{"formula": "Mo3SiB2(001)", "sg": "I-4m2", "xc": "DFT-r2SCAN", "surface formation energy [J m⁻²]": 2.2}
{"formula": "PdInSb", "sg": "F-43m", "xc": "DFT-r2SCAN", "magnetic moment per atom [μ_B/atom]": 0.0}
{"formula": "Cu6PtO8", "sg": "P2/m", "xc": "DFT-r2SCAN", "remark": "the magnetic order is undecided", "largest local moment [Bohr magnetons]": 0.54, "μ_0M_s [T]": 0.01, "absolute DOS spin polarization at E_F [%]": 5}
{"formula": "Cu4Si", "sg": "P213", "xc": "DFT-r2SCAN", "volume per atom [Å^3/atom]": 12}
{"formula": "HfTi2C2", "sg": "R-3m", "xc": "DFT-r2SCAN", "volume per atom [Å^3/atom]": 13}
{"formula": "rocksalt SrS(100)", "xc": "r2SCAN+rVV10", "ionization potential [eV]": 4.8}
{"formula": "MoPo2O7", "sg": "P21/c", "case": "interstitial K atom", "xc": "r2SCAN, against HSE06's band edges", "donor energy level below the bottom of the conduction band [eV]": 0.88, "deepest defect level measured from the nearest band edge [eV]": 0.88}
{"formula": "MoCoSi", "sg": "Pnma", "xc": "DFT-r2SCAN", "rigidity modulus [GPa]": 120, "Young's modulus E [GPa]": 310}
{"formula": "ThPtSi", "sg": "F-43m", "case": "no spin", "xc": "DFT-r2SCAN", "volume per atom [Å^3/atom]": 24}
{"formula": "AgFeW2O8", "sg": "P2/c", "xc": "r2SCAN+U", "rigidity modulus [GPa]": 43, "Young's modulus E [GPa]": 115}
{"formula": "Cs3K2In(CN2)3", "sg": "P1", "xc": "r2SCAN+rVV10", "mass density [g/cm3]": 3.52, "E_coh [eV/atom]": 4.42}
{"formula": "LaBi7Se12", "sg": "P21/m", "xc": "r2SCAN+rVV10", "magnetic moment per atom [μ_B/atom]": 0.0}